DFT results

compound & system & method & remark & result \\
\hline
HCOO on Ru(0001) with 1.3 chd nm⁻² preadsorbed & 1.59 nm² cell, chd: 1,3-cyclohexadiene & optB88-vdW//rev-vdW-DF2 & the same calculation in rev-vdW-DF2 missed its lab check on clean surfaces; the search may have missed a lower arrangement of the layer & formation energy taking H$_2$O(g), CH$_4$(g) and H$_2$(g) as reference states 0.46 eV \\
adsorbed CH$_3$CH$_2$CH$_2$ on the Al/Cu-terminated (001) facet of the η2 phase of CuAl (lattice parameters a > c > b) & - & RPBE//rev-vdW-DF2 & the same calculation in rev-vdW-DF2 missed its lab check & formation energy relative to CH$_4$(g) and H$_2$(g) 1.98 eV \\
a Ga vacancy near the interface of SiO2 on GaN(1-100) & 0.6 Å into the GaN from interface 2, at a site bonded to 3 N + 1 O, Fermi level at the VBM of GaN, against α-Ga & HSE06 & one site in one model; includes a wider rearrangement of the stack; the carrier is trapped on other atoms nearby; not converged with the cell's size; a hybrid's energy for a metal is a doubtful reference; not checked against measurements & formation energy (q = +2) 2.38 eV; formation energy (q = +1) 3.01 eV \\
interstitial C near the interface of amorphous HfO2 on amorphous InGaZn4O7 & 0.4 Å into the amorphous HfO2 from interface 2, bonded to 3 O at charge +4, bonded to 2 O + 1 Zn at charge +2, Fermi level at the VBM of amorphous InGaZn4O7, against graphite & r²SCAN & one site in one model; not converged with the cell's size; its depth differs with its charge; not checked against measurements & formation energy (q = +4) -5.65 eV \\
interstitial H near the interface of Al2O3 on In0.5Ga0.5As(110) & 8.0 Å into the In0.5Ga0.5As from interface 2, the lower (110) face of In0.5Ga0.5As against Al2O3, bonded to 1 As at charge +1, bonded to 1 Ga at charge -1, Fermi level at the VBM of In0.5Ga0.5As, against H2 molecules & r²SCAN & one site in one model; not checked against measurements & formation energy (q = 0) 1.64 eV \\
an O vacancy in amorphous In-Al-Zn oxide (In:Al:Zn = 3:1:2) & mean over sites, Fermi level at the conduction band minimum, against ½O2 & HISS & a learned potential made the glass; not checked against measurements; some of its traps are shallow in r2SCAN, and may ionise in a larger cell & defect formation energy, q = 0 4.01 eV \\
CH$_2$CHCC adsorbed on Ti$_5$Si$_3$(0001) exposing both Si and Ti atoms & - & RPBE//rev-vdW-DF2 & the same calculation in rev-vdW-DF2 missed its lab check; the program warned about an electronic state & formation energy relative to CH$_4$(g) and H$_2$(g) 4.58 eV \\
Ga replacing As near the interface between pseudomorphic In$_{0.5}$Ga$_{0.5}$As and the InP(001) substrate & 1.0 Å into the In0.5Ga0.5As from interface 1, at a site bonded to 1 Ga + 3 In, Fermi level at the VBM of In0.5Ga0.5As, against α-Ga and grey As & HSE06 & one site in one model; not converged with the cell's size; a hybrid's energy for a metal is a doubtful reference; not checked against measurements & formation energy (q = +2) 2.57 eV; formation energy (q = +1) 2.27 eV; formation energy (q = 0) 2.17 eV \\
substitutional Cl on the O site in amorphous In-Zn-O (In:Zn = 1:5) & O site with O–In bonds of 2.04, 2.08 and 2.13 Å before defect formation, ε$_F$ at the CBM, μ = ½E(Cl$_2$) and ½E(O$_2$) & HISS & a learned potential made the glass; not checked against measurements; one site in one model; the ion has left its site, so it's more like an interstitial near a neutral vacancy & defect formation energy, q = -1 1.76 eV \\
MoP(PF$_3$)$_4$ adsorbate on the mixed molybdenum/nitrogen termination of beta-Mo$_2$N(001) & - & optB88-vdW//rev-vdW-DF2 & the same calculation in rev-vdW-DF2 missed its lab check; a pose with a barely broken bond is lower; some starts fell apart, so it may be short-lived & formation energy w.r.t. Mo(s) + HF(g) + PH$_3$(g) + H$_2$(g) -12.13 eV \\
Cp adsorbed on Si-terminated NiSi2(111) precovered with 7.8 O per nm² & cell cross-section 1.15 nm^2 & r2SCAN+rVV10//rev-vdW-DF2 & the same calculation in rev-vdW-DF2 missed its lab check on clean surfaces; the layer has a lower arrangement that the search missed; the search may have missed a lower arrangement of the layer; may include a further rebuilding of the surface & formation energy relative to CH$_4$(g) and H$_2$(g) 5.60 eV; coverage-induced change in adsorption energy from the clean surface (positive if weaker) -0.26 eV \\
substitutional F on the O site in amorphous In-Zn-O (In:Zn = 1:3) & in place of an O atom that was bonded to Zn at 1.99 and 2.02 Å and In at 2.13 and 2.30 Å, Fermi level at the bottom of the conduction band, with 1/2 F$_2$ and 1/2 O$_2$ as references & HSE06 (relaxed in HSE06) & a learned potential made the glass; not checked against measurements; one site in one model; includes a lasting rearrangement of the glass & defect formation energy, q = +1 -1.35 eV \\